Tb3Al [Pm-3m] by r2SCAN+rVV10 => DFT (r2SCAN+rVV10) work of adhesion to the aluminum (111) surface 2.51 J m⁻², wetting ratio W_ad/2γ with Al(111) (r²SCAN+rVV10) 1.143
TbAl2Ge2 [P-3m1], partner: Al(111), face: (0 0 1) by r2SCAN+rVV10 => DFT (r2SCAN+rVV10) work of adhesion to the aluminum (111) surface 1.42 J m⁻², wetting ratio W_ad/2γ with Al(111) (r²SCAN+rVV10) 0.65, excess energy per unit area of the interface with aluminum (111) at the r²SCAN+rVV10 level 0.64 J m⁻²